First-principles data

crystal; symmetry; case; method; work function Φ [eV]; experiment
(001) rutile ruthenium dioxide surface; -; slab thickness = 15.5 Å; DFT (PBE); 4.38; RuO2 (P42/mnm): work function = 5 eV
(010) monoclinic IrNiGe2 surface; P21/m; slab thickness = 7.2 Å; PW91; 4.51; -
Pd; Fm-3m; (110) surface, 6.9 Å film; PBE+rVV10L; 4.82; work function = 5.2 eV (single crystal, (110) face, photoemission)
(11-20) trigonal CSi3 surface; P3m1; slab thickness = 5.0 Å; DFT (PBE); 5.03; -